Computed values

| crystal | symmetry | system | theory | remark | result |
|---|---|---|---|---|---|
| clean Ru(0001) | - | C atom (bonded to 2 O, and to 3 Ru of the surface) of intact adsorbed CO2, coverage 0.99 per nm² | r2SCAN ΔSCF on r2SCAN+rVV10 geometries | not checked against measurements | shift in C 1s core ionisation energy (binding energy plus adsorbate-free surface work function) relative to carbon attached to 2 O in CO₂ gas -6.43 eV; C 1s BE shift due to initial-state effects, relative to C with bonds to 2 O in CO₂ vapor, with the adsorbate-free surface's WF added -1.00 eV; core-hole screening part of ΔE_B(C 1s) relative to C coordinated by 2 O in CO₂(g), with the adsorbate-free work function Φ added -5.43 eV |
| the gas-phase dissociative ionization e⁻ + Sc(NH2)2 → Sc(NH2) + NH2⁺ + 2 e⁻ | - | - | B2GP-PLYP-D3(BJ)//ωB97X-D3(BJ) | not checked against measurements; spin-contaminated | thermochemical reaction threshold ΔE(0 K) 15.03 eV |
| HBr adsorbed on bare Ta(110) | - | coverage 0.81 per nm², intact | RPBE | at best metastable, as a reacted form is lower in r2SCAN+rVV10 | shortest adsorbate–surface Br–Ta distance 3.00 Å |
| gas-phase reaction B(OH) → B + OH | - | - | CCSD(T)//PBE0-D3(BJ) | not checked against measurements | bond dissociation energy at 298 K (as an enthalpy) 644.1 kJ/mol |
| amorphous In-Ga-Zn oxide (In:Ga:Zn = 2:2:1) | - | O atom (bonded to 2 Ga and 1 Zn; to 1 In, 2 Ga and 1 Zn without the defect; 3.34 Å from the defect) at interstitial H (charge +1; as a hydroxyl; nearest metals Ga at 2.4 Å, Ga at 2.4 Å, In at 2.9 Å, In at 3.1 Å and Ga at 3.1 Å) | LAK on r2SCAN geometries | such values missed their lab check; a learned potential made the glass | nuclear quadrupole coupling constant C_Q of ¹⁷O 4.26 MHz |
| Cu₂O(100) (native Cu oxide model, 5.6 bridging OH/nm²) vs. a-SiO₂ (4.1 OH/nm²) | - | initial uptake of HfCl4 after the inhibitor butanethiol (100 Pa; a layer with a one-molecule gap in each cell wherever it stays), precursor at 10 Pa | transition-state theory on HSE06-D3(BJ)//r2SCAN+rVV10 (no better than guessing on published processes) | r2SCAN+rVV10 missed its lab check on sticking probabilities; first steps on ideal surfaces, not a film's selectivity; one patch of a glass that a learned potential made; the slab has a lower form; this approach missed its lab check on selectivity | log₁₀ of the uptake-rate ratio of oxidized Cu to SiO₂ at 150 °C -8.7; log₁₀ of the uptake-rate ratio of oxidized Cu to SiO₂ at 250 °C -7.9; log₁₀ of the uptake-rate ratio of oxidized Cu to SiO₂ at 350 °C -7.3 |
| V_O defect in the interface region of a-HfO₂ on a-In₂O₃ | - | 0.5 Å into the amorphous In2O3 from interface 2, at a site bonded to 1 Hf + 2 In | TASK | one site in one model; a metastable level in HSE06; the glass itself may hold the carrier; the same calculation in HSE06 missed its lab check | thermodynamic transition level ε(+1/0) relative to the valence band maximum of amorphous In₂O₃ 1.96 eV |
| Ir(111), with a quarter layer of O in fcc hollows (2×2) | - | C atom (bonded to 3 H and Si; one of 3 alike) of intact adsorbed SiMe3(OMe), coverage 0.98 per nm² | PBEsol ΔSCF on r2SCAN+rVV10 geometries | not checked against measurements; a bond of the surface opens; the hole is probably overscreened in this small cell | core-level C 1s binding-energy shift (relative to C bonded to 3 H and Si in gaseous SiMe3(OMe), after adding the adsorbate-free surface's work function) 0.25 eV |
| gas-phase reaction GeH3(OEt) → GeH4 + MeCHO | - | - | PBE0-D3(BJ) | not checked against measurements | reaction enthalpy change, ΔH_rxn (298 K) 83.3 kJ/mol; reaction entropy ΔS_r (298 K, 1 bar) 144 J/(mol K) |
| the gas-phase ion-pair formation e⁻ + Ni(PF3)4 → Ni(PF3)3⁺ + PF3⁻ + e⁻ | - | - | B2GP-PLYP-D3(BJ)//ωB97X-D3(BJ) | not checked against measurements; the double hybrid and the other functionals disagree | thermochemical reaction threshold ΔE(0 K) 11.71 eV |
| Mo(acac)2* + H* → Mo(acac)* + Hacac* on Mo(110) | - | Hacac: acetylacetone (enol), acac: acetylacetonate | harmonic transition-state theory on rev-vdW-DF2 | this method missed its lab check on barriers; a lower path, on which other bonds change too, may exist; only an estimate, as no saddle converged | common logarithm of the rate constant of the forward reaction in s⁻¹ per site, at 200 °C and unit coverages -21.2; common logarithm of the rate constant of the forward reaction in s⁻¹ per site, at 300 °C and unit coverages -15.1; common logarithm of the rate constant of the forward reaction in s⁻¹ per site, at 400 °C and unit coverages -10.9; common logarithm of the rate constant of the back reaction in s⁻¹ per site, at 300 °C and unit coverages -0.2 |
| Si(111) with an on-top H monolayer (one per top Si) plus an additional 5.2 HF per nm² | - | recoil ejection of SiF3 from the surface, kick along the outward normal to the group SiF3 as a whole, which has 1 Si-Si bond to the surface and whose Si lies 1.13 Å below the highest atom, 1.15 nm² cell at 0 K | r²SCAN | this method missed its lab check on differences between elements' cohesive energies | neutral SiF₃ removal energy at frozen geometry 3.37 eV |
| Pbcn Hf₀.₅Zr₀.₅O₂ (010) slab in vacuum (6 cation layers) | - | indexed on a 4.9 × 5.7 × 5.2 Å cell, Hf and Zr in alternate planes, with 2 H2O taken up on each face per 26 Å² cell | r2SCAN+rVV10 | not checked against measurements; it may have no barrier to the lower form; only metastable | σ_surf along the 4.95 Å cell vector (tension-positive convention) 1.52 N/m; surface stress ⊥ 4.95 Å cell edge (+ tensile, − compressive) -1.19 N/m; surface shear stress magnitude along the 4.95 Å cell vector 0.07 N/m |
| solid Ga(dmae)2Cl | - | molecular crystal, space group Pna21, 4 formula units per primitive cell, an ordered model of a disordered crystal | r2SCAN-D4//rev-vdW-DF2 | the same calculation in rev-vdW-DF2 missed its lab check on differences between like compounds | sublimation energy excluding zero-point and thermal contributions 101.7 kJ/mol; enthalpy of sublimation at 298 K 96.1 kJ/mol; D4 dispersion contribution to the static sublimation energy 57.5 kJ/mol |
| cyclo[CH₂CH₂CH₂CHCH] ring on the Ru/Si termination of CsCl-type RuSi(110) | - | - | rev-vdW-DF2 | - | zero-point energy change on adsorption (ΔZPE) 0.01 eV; total net Bader charge summed over the adsorbate atoms -0.08 e; ΔWF on adsorption, 0.97 nm² per adsorbate -0.88 eV; highest harmonic vibrational frequency of the adsorbate 3069 cm⁻¹ |
| wurtzite AlN | P63mc | H on N's site, neutral, H relaxed off the site, like an interstitial beside a vacancy | r²SCAN | - | length of each of the 2 shortest H–Al contacts, counting neighbors of H and of its unrelaxed position 1.63 Å; k_stretch(H–Al) for the 2 nearest Al neighbouring H or its starting site 6.8 eV/Å²; interatomic distance from H to its 3rd nearest Al among the neighbours of H and of its original site 2.11 Å; H–Al bond-stretching force constant (3rd closest Al atom among the neighbours of H and of its original site) -1.3 eV/Å²; length of each of the 2 shortest H–N contacts, counting neighbors of H and of its unrelaxed position 2.29 Å; k_stretch(H–N) for the 2 nearest N neighbouring H or its starting site 3.4 eV/Å² |